DFT results

Task: estimate the harmonic transition-state theory on RPBE//rev-vdW-DF2 result for CH3O(ads) → CH3(ads) + O(ads) on RhAl(110) with mixed Al/Rh termination.
Answer: base-10 logarithm of the forward reaction rate constant in s⁻¹ at 200 °C -1.1, base-10 logarithm of the forward reaction rate constant in s⁻¹ at 300 °C 1.4, base-10 logarithm of the forward reaction rate constant in s⁻¹ at 400 °C 3.1 and log10 of the backward rate constant in site⁻¹ s⁻¹ at 300 °C and unit coverages -0.8

Task: estimate the r2SCAN+rVV10 result for the reaction [C5H7O2]* + Mo(NtBu)2(NMe2)2 → NMe2* + [C5H7O2]Mo(NtBu)2(NMe2)* (Mo(NtBu)2(NMe2)2 = bis(tert-butylimido)bis(dimethylamido)molybdenum) at a full inhibitor layer of acetylacetone (enol) (bound by Hacac + OH* → C5H7O2* + H2O; 3.6 per nm²), less one molecule per cell, on OH-terminated amorphous Al2O3 (7.2 OH nm⁻²) (1.11 nm² supercell) (remark: not checked against measurements; one patch of a glass that a learned potential made; the slab has a lower form).
Answer: adsorbed-product state energy with respect to the isolated reactants 0.67 eV